PBEsol run on tetragonal CuBaS2 (P4/mmm, no. 123) finished: C33 = 88.40 GPa, C44 = 30.32 GPa, ν_VRH = 0.296, longitudinal sound speed in the polycrystalline material = 4.550 km s⁻¹, S-wave velocity of the polycrystalline material = 2.449 km s⁻¹, Debye temperature from elastic constants = 285.4 K
PBEsol run on trigonal BiSrCsBr6 (P312, no. 149) finished: C33 = 7.56 GPa, C44 = 4.42 GPa, ν_VRH = 0.347, longitudinal sound speed in the polycrystalline material = 1.863 km s⁻¹, S-wave velocity of the polycrystalline material = 0.901 km s⁻¹, Debye temperature from elastic constants = 85.58 K
PBEsol run on tetragonal CuCo5Ti4 (P4/mmm, no. 123) finished: C33 = 319.5 GPa, C44 = 68.60 GPa, ν_VRH = 0.362
PBEsol run on tetragonal Nb6Ta (I4/mmm, no. 139) finished: C33 = 271.6 GPa, C44 = 20.43 GPa, ν_VRH = 0.413, longitudinal sound speed in the polycrystalline material = 4.813 km s⁻¹, S-wave velocity of the polycrystalline material = 1.854 km s⁻¹, Debye temperature from elastic constants = 241.0 K
PBEsol run on hexagonal Zn3Rh2IrZr3 (P-62m, no. 189) finished: C33 = 157.2 GPa, C44 = 66.51 GPa, ν_VRH = 0.370, longitudinal sound speed in the polycrystalline material = 4.745 km s⁻¹, S-wave velocity of the polycrystalline material = 2.153 km s⁻¹, Debye temperature from elastic constants = 284.9 K
PBEsol run on tetragonal Zn2Pd3Nb (P4/mmm, no. 123) finished: C33 = 223.6 GPa, C44 = 105.9 GPa, ν_VRH = 0.324, longitudinal sound speed in the polycrystalline material = 5.177 km s⁻¹, S-wave velocity of the polycrystalline material = 2.640 km s⁻¹, Debye temperature from elastic constants = 362.2 K
PBEsol run on tetragonal Bi4Sc5Se (I4/mmm, no. 139) finished: C33 = 157.9 GPa, C44 = 23.99 GPa, ν_VRH = 0.275, longitudinal sound speed in the polycrystalline material = 3.896 km s⁻¹, S-wave velocity of the polycrystalline material = 2.171 km s⁻¹, Debye temperature from elastic constants = 246.4 K
PBEsol run on C14 Mg2Lu (P63/mmc) finished: C33 = 90.14 GPa, C44 = 23.21 GPa, ν_VRH = 0.256, longitudinal sound speed in the polycrystalline material = 4.019 km s⁻¹, S-wave velocity of the polycrystalline material = 2.300 km s⁻¹, Debye temperature from elastic constants = 263.0 K
PBEsol run on trigonal Ti2NbSiC4 (P3m1, no. 156) finished: C33 = 314.4 GPa, C44 = 44.79 GPa, ν_VRH = 0.343, longitudinal sound speed in the polycrystalline material = 7.846 km s⁻¹, S-wave velocity of the polycrystalline material = 3.833 km s⁻¹, Debye temperature from elastic constants = 553.3 K
PBEsol run on rhombohedral Mo2Ta5 (R-3m, no. 166) finished: C33 = 363.1 GPa, C44 = 79.77 GPa, ν_VRH = 0.352
PBEsol run on rhombohedral CaSr2P2O8 (R-3m, no. 166) finished: C33 = 216.1 GPa, C44 = 42.48 GPa, ν_VRH = 0.288, longitudinal sound speed in the polycrystalline material = 6.266 km s⁻¹, S-wave velocity of the polycrystalline material = 3.420 km s⁻¹, Debye temperature from elastic constants = 492.1 K
r2SCAN run on Mn2Fe5Co (P3m1) finished: C33 = 638.5 GPa, C44 = 170.5 GPa, ν_VRH = 0.261, longitudinal sound speed in the polycrystalline material = 7.737 km s⁻¹, S-wave velocity of the polycrystalline material = 4.399 km s⁻¹, Debye temperature from elastic constants = 676.1 K